First-principles data

δ-Ni3Sb, -1% [001] uniaxial strain | PBE | maximum first-shell bond length around nickel 2.702 Å | average lateral strain 0.364 %